Simulation summary

r2SCAN meta-GGA run on AlZn2Au2MgSc2 in P-4m2, No. 115 finished: 3d-projected electron count per Sc site in the occupied bands = 2.3, normalized first moment of the occupied Sc 3d projected density of states about EF = -2.19 eV, 5d-projected electron count per Au site in the occupied bands = 9.6, normalized first moment of the occupied Au 5d projected density of states about EF = -5.42 eV, 3d-projected electron count per Zn site in the occupied bands = 10, normalized first moment of the occupied Zn 3d projected density of states about EF = -7.73 eV
r2SCAN meta-GGA run on Al4Zn4Ag3 in P-1, No. 2 finished: 4d-projected electron count per Ag site in the occupied bands = 9.8, normalized first moment of the occupied Ag 4d projected density of states about EF = -5.83 eV, 3d-projected electron count per Zn site in the occupied bands = 10, normalized first moment of the occupied Zn 3d projected density of states about EF = -7.96 eV, 3p-projected electron count per Al site in the occupied bands = 2.7, normalized first moment of the occupied Al 3p projected density of states about EF = -4.19 eV
r2SCAN meta-GGA run on Sn3Pd4Sr2As in P-4m2, No. 115 finished: 4s-projected electron count per As site in the occupied bands = 1.8, normalized first moment of the occupied As 4s projected density of states about EF = -11.08 eV, 4p-projected electron count per As site in the occupied bands = 3.8, normalized first moment of the occupied As 4p projected density of states about EF = -3.27 eV
r2SCAN meta-GGA run on Ti3Ni2 in Pmmm finished: 3d-projected electron count per Ti site in the occupied bands = 3.0, normalized first moment of the occupied Ti 3d projected density of states about EF = -1.82 eV, 3d-projected electron count per Ni site in the occupied bands = 8.8, normalized first moment of the occupied Ni 3d projected density of states about EF = -2.55 eV
r2SCAN+U+rVV10 run on FeH2C8O8F12 in P-1 finished: 2p-projected electron count per O site in the occupied bands = 4.6, VBM-referenced center of mass of the occupied O 2p partial DOS = -5.29 eV, 2p-projected electron count per F site in the occupied bands = 5.2, VBM-referenced center of mass of the occupied F 2p partial DOS = -6.69 eV
r2SCAN+rVV10 run on P2TeS6 in R3, No. 146 finished: 3p-projected electron count per P site in the occupied bands = 2.9, 5s-projected electron count per Te site in the occupied bands = 2.0, VBM-referenced center of mass of the occupied Te 5s partial DOS = -11.37 eV, 5p-projected electron count per Te site in the occupied bands = 3.0, 3p-projected electron count per S site in the occupied bands = 4.5, VBM-referenced center of mass of the occupied S 3p partial DOS = -2.77 eV
r2SCAN+rVV10 run on C16H9MnO6 in P-1, No. 2 finished: 2p-projected electron count per O site in the occupied bands = 4.5, VBM-referenced center of mass of the occupied O 2p partial DOS = -4.78 eV
r2SCAN meta-GGA run on ZrPTe in Immm, No. 71 finished: 5p-projected electron count per Te site in the occupied bands = 4.3, normalized first moment of the occupied Te 5p projected density of states about EF = -2.66 eV
r2SCAN+rVV10 run on ScLa2Sb3 in C2/m, No. 12 finished: 5d-projected electron count per La site in the occupied bands = 2.0, 4f-projected electron count per La site in the occupied bands = 0.2, normalized first moment of the occupied La 4f projected density of states about EF = -1.28 eV, 3d-projected electron count per Sc site in the occupied bands = 1.7, normalized first moment of the occupied Sc 3d projected density of states about EF = -1.68 eV, 5s-projected electron count per Sb site in the occupied bands = 1.5
r2SCAN meta-GGA run on YScAgAu in P4mm finished: 5d-projected electron count per Au site in the occupied bands = 9.6, normalized first moment of the occupied Au 5d projected density of states about EF = -5.15 eV
r2SCAN+rVV10 run on In5I4Cl in I4 finished: 5s-projected electron count per In site in the occupied bands = 1.9, VBM-referenced center of mass of the occupied In 5s partial DOS = -2.97 eV, 5p-projected electron count per In site in the occupied bands = 1.0, 5p-projected electron count per I site in the occupied bands = 5.2, VBM-referenced center of mass of the occupied I 5p partial DOS = -2.35 eV, 3p-projected electron count per Cl site in the occupied bands = 5.4
r2SCAN meta-GGA run on Al2GaNi5 in Cmmm, No. 65 finished: 3d-projected electron count per Ni site in the occupied bands = 8.9, normalized first moment of the occupied Ni 3d projected density of states about EF = -2.25 eV, 4s-projected electron count per Ga site in the occupied bands = 1.1, normalized first moment of the occupied Ga 4s projected density of states about EF = -7.94 eV, 4p-projected electron count per Ga site in the occupied bands = 2.6, normalized first moment of the occupied Ga 4p projected density of states about EF = -4.60 eV